hybrid DFT (HSE06) gives a neutral vacant germanium site in Ni$_5$GeAs (P4/mmm, No. 123) (28-site supercell, all Δμ = 0 relative to the elemental phases) (remark: doubtful: it includes the strain energy of another functional's geometry) a formation energy E$_f$ of 2.8 eV.